First-principles data

Al2O3(1-102) (α phase, clean surface), ordered monolayer of the carboxylic acid C5H10O2 (R-COOH → RCOO* + H*, R = butyl, H* on a surface anion), 2.74 molecules per nm², 2 per cell by BEEF-vdW on rev-vdW-DF2 geometries (remark: this kind of calculation missed its lab check; such changes were mostly too negative) => work function shift ΔΦ on coating (vacuum-level step, excluding band bending) -0.98 eV
clean GaN(10-10) surface, ordered monolayer of the alcohol C8H18O (R-OH → RO* + H*, R = octyl, H* on a surface anion), 4.06 molecules per nm², 2 per cell by BEEF-vdW on rev-vdW-DF2 geometries (remark: this kind of calculation missed its lab check; such changes were mostly too negative) => work function shift ΔΦ on coating (vacuum-level step, excluding band bending) -0.19 eV
bare θ-TaN(0001), ending in Ta, ordered monolayer of the thiol C12H26S (R-SH → RS* + ½ H2, R = dodecyl), 3.84 molecules per nm², 2 per cell by rev-vdW-DF2 (remark: this kind of calculation missed its lab check; such changes were mostly too negative) => ΔWF upon coating -1.89 eV
bare RuAl(110), ordered monolayer of the thiol C12H26S (R-SH → RS* + ½ H2, R = dodecyl), 3.19 molecules per nm², 2 per cell by rev-vdW-DF2 (remark: this kind of calculation missed its lab check; r2SCAN+rVV10's magnetism here may be an artefact; such changes were mostly too negative) => ΔWF upon coating -1.17 eV
pristine Al(111), ordered monolayer of the phosphonic acid C4H11O3P (R-PO(OH)2 → RPO3H* + ½ H2, R = butyl), 4.84 molecules per nm², 1 per cell by optB88-vdW on rev-vdW-DF2 geometries (remark: this kind of calculation missed its lab check; such changes were mostly too negative; noisy by about 0.05 eV; a thicker slab binds a little more weakly) => ΔWF upon coating -2.10 eV
pristine Mo(110), ordered monolayer of the carboxylic acid C11H5F17O2 (R-COOH → RCOO* + ½ H2, R = 1H,1H,2H,2H-perfluorodecyl), 2.86 molecules per nm², 1 per cell by optB88-vdW on rev-vdW-DF2 geometries (remark: this kind of calculation missed its lab check; such changes were mostly too negative; noisy by about 0.05 eV; a carboxylate has bent over, and binds through its carbon too) => ΔWF upon coating 0.24 eV
clean rutile SnO2 (110) surface, ordered monolayer of the phosphonic acid C12H11O3P (R-PO(OH)2 → RPO3H* + H*, R = biphenyl-4-yl, H* on a surface anion), 4.66 molecules per nm², 2 per cell by rev-vdW-DF2 (remark: this kind of calculation missed its lab check; sensitive to the slab's thickness; such changes were mostly too negative; not every molecule is bonded to the surface; protons moved, so the layer isn't quite the equation's product) => work function shift ΔΦ on coating (vacuum-level step, excluding band bending) -2.57 eV
bare Cu(100), ordered monolayer of the thiol C11H25NS (R-SH → RS* + ½ H2, R = 11-aminoundecyl), 4.51 molecules per nm², 2 per cell by rev-vdW-DF2 (remark: this kind of calculation missed its lab check; without the metal adatoms that real thiolates bind; such changes were mostly too negative) => ΔWF upon coating -2.18 eV
pristine Ru(0001), ordered monolayer of the carboxylic acid C7H5F9O2 (R-COOH → RCOO* + ½ H2, R = 1H,1H,2H,2H-perfluorohexyl), 3.17 molecules per nm², 2 per cell by rev-vdW-DF2 (remark: this kind of calculation missed its lab check; such changes were mostly too negative) => ΔWF upon coating 0.53 eV
bare rutile GeO2(110), ordered monolayer of the phosphonic acid C10H6F17O3P (R-PO(OH)2 → RPO3H* + H*, R = 1H,1H,2H,2H-perfluorodecyl, H* on a surface anion), 2.24 molecules per nm², 2 per cell by optB88-vdW on rev-vdW-DF2 geometries (remark: this kind of calculation missed its lab check; sensitive to the slab's thickness; such changes were mostly too negative; protons moved, so the layer isn't quite the equation's product) => work function shift ΔΦ on coating (vacuum-level step, excluding band bending) -0.85 eV
clean rutile TiO2 (110) surface, ordered monolayer of the carboxylic acid C19H38O2 (R-COOH → RCOO* + H*, R = octadecyl, H* on a surface anion), 2.61 molecules per nm², 1 per cell by rev-vdW-DF2 (remark: this kind of calculation missed its lab check; sensitive to the slab's thickness; such changes were mostly too negative) => work function shift ΔΦ on coating (vacuum-level step, excluding band bending) -1.43 eV
pristine Ag(111), ordered monolayer of the phosphonic acid C2H7O3P (R-PO(OH)2 → RPO3H* + ½ H2, R = ethyl), 3.97 molecules per nm², 2 per cell by r2SCAN+rVV10 on rev-vdW-DF2 geometries (remark: this kind of calculation missed its lab check; such changes were mostly too negative) => ΔWF upon coating -0.59 eV
pristine Co(0001), ordered monolayer of the carboxylic acid C11H5F17O2 (R-COOH → RCOO* + ½ H2, R = 1H,1H,2H,2H-perfluorodecyl), 3.17 molecules per nm², 1 per cell by BEEF-vdW on rev-vdW-DF2 geometries (remark: this kind of calculation missed its lab check; such changes were mostly too negative) => ΔWF upon coating 0.66 eV
pristine Ti(0001), ordered monolayer of the thiol C10H5F17S (R-SH → RS* + ½ H2, R = 1H,1H,2H,2H-perfluorodecyl), 2.25 molecules per nm², 1 per cell by r2SCAN+rVV10 on rev-vdW-DF2 geometries (remark: this kind of calculation missed its lab check; r2SCAN+rVV10's magnetism here may be an artefact; such changes were mostly too negative; without spin, though the layer may be magnetic) => ΔWF upon coating -0.97 eV
bare β-Ga2O3(010), ordered monolayer of the phosphonic acid C6H7O3P (R-PO(OH)2 → RPO3H* + H*, R = phenyl, H* on a surface anion), 2.91 molecules per nm², 2 per cell by optB88-vdW on rev-vdW-DF2 geometries (remark: this kind of calculation missed its lab check; such changes were mostly too negative; protons moved, so the layer isn't quite the equation's product; includes a rearrangement of the surface) => work function shift ΔΦ on coating (vacuum-level step, excluding band bending) -1.13 eV
pristine Ta(110), ordered monolayer of the carboxylic acid C5H10O2 (R-COOH → RCOO* + ½ H2, R = butyl), 5.21 molecules per nm², 2 per cell by rev-vdW-DF2 (remark: this kind of calculation missed its lab check; such changes were mostly too negative; a carboxylate has bent over, and binds through its carbon too) => ΔWF upon coating -1.32 eV
clean MgO(100) surface, ordered monolayer of the amine C8H19N (R-NH2 → RNH2*, R = octyl), 3.79 molecules per nm², 1 per cell by BEEF-vdW on rev-vdW-DF2 geometries (remark: this kind of calculation missed its lab check; such changes were mostly too negative) => work function shift ΔΦ on coating (vacuum-level step, excluding band bending) -1.37 eV
pristine Ir(111), ordered monolayer of the thiol C11H24OS (R-SH → RS* + ½ H2, R = 11-hydroxyundecyl), 5.24 molecules per nm², 1 per cell by optB88-vdW on rev-vdW-DF2 geometries (remark: this kind of calculation missed its lab check; such changes were mostly too negative; noisy by about 0.05 eV) => ΔWF upon coating -2.05 eV
(0001) face of 4H-SiC fully covered with OH, one on each surface Si atom, ordered monolayer of the aminosilane C11H19NSi (O-H* + R-SiMe2(NMe2) → O-SiMe2R* + HNMe2, R = benzyl), 3.05 molecules per nm², 2 per cell by r2SCAN+rVV10 on rev-vdW-DF2 geometries (remark: this kind of calculation missed its lab check; on the hexagonally stacked one of this polytype's two terraces; such changes were mostly too negative; the uncoated slab has two close forms, which differ in work function) => work function shift ΔΦ on coating (vacuum-level step, excluding band bending) -0.15 eV
clean NiAl(110) surface, ordered monolayer of the carboxylic acid C13H23F3O2 (R-COOH → RCOO* + ½ H2, R = 12,12,12-trifluorododecyl), 4.33 molecules per nm², 1 per cell by r2SCAN+rVV10 on rev-vdW-DF2 geometries (remark: this kind of calculation missed its lab check; such changes were mostly too negative) => ΔWF upon coating -0.57 eV
uncovered (0001) surface of the hexagonal phase of La2O3, ordered monolayer of the thiol C12H26S (R-SH → RS* + H*, R = dodecyl, H* on a surface anion), 3.74 molecules per nm², 2 per cell by rev-vdW-DF2 (remark: this kind of calculation missed its lab check; such changes were mostly too negative; includes a rearrangement of the surface) => work function shift ΔΦ on coating (vacuum-level step, excluding band bending) -0.46 eV
bare tetragonal W2N(001), of the β-Mo2N type, ordered monolayer of the phosphonic acid C6H7O3P (R-PO(OH)2 → RPO3H* + ½ H2, R = phenyl), 3.64 molecules per nm², 2 per cell by rev-vdW-DF2 (remark: this kind of calculation missed its lab check; such changes were mostly too negative) => ΔWF upon coating -1.68 eV
pristine Rh(111), ordered monolayer of the phosphonic acid C6H2F5O3P (R-PO(OH)2 → RPO3H* + ½ H2, R = pentafluorophenyl), 4.02 molecules per nm², 2 per cell by r2SCAN+rVV10 on rev-vdW-DF2 geometries (remark: this kind of calculation missed its lab check; such changes were mostly too negative) => ΔWF upon coating -0.37 eV
bare tetragonal SrTiO3(001), TiO2-ended, ordered monolayer of the phosphonic acid C12H27O3P (R-PO(OH)2 → RPO3H* + H*, R = dodecyl, H* on a surface anion), 2.2 molecules per nm², 2 per cell by optB88-vdW on rev-vdW-DF2 geometries (remark: this kind of calculation missed its lab check; such changes were mostly too negative) => work function shift ΔΦ on coating (vacuum-level step, excluding band bending) -0.67 eV